First-principles data

formula & symmetry & case & theory & remark & result \\
\hline
Ir (iridium) & Fm-3m & under equibiaxial tensile strain in the (110) plane, relaxed along the normal & RPBE & not checked against measurements; in r2SCAN an instability sets in before the peak & ideal biaxial tensile strength σ_id (first peak in true stress) 44.6 GPa; biaxial engineering strain ε_peak corresponding to the peak stress 14 % \\
Al & Fm-3m & in biaxial tension in (110), equal strains in the plane, free along its normal & r²SCAN & not checked against measurements; in r2SCAN an instability sets in before the peak & ideal biaxial tensile strength σ_id (first peak in true stress) 12.6 GPa; biaxial engineering strain ε_peak corresponding to the peak stress 18 %; ratio of theoretical strength to biaxial modulus (σ_th/M) 0.076 \\
Si3N4 & P63/m & β-Si3N4-type structure, in biaxial tension in (10-10), equal strains in the plane, free along its normal & PBEsol & not checked against measurements; the crystal gives way abruptly & ideal biaxial tensile strength σ_id (first peak in true stress) 37.7 GPa; biaxial engineering strain ε_peak corresponding to the peak stress 11.8 % \\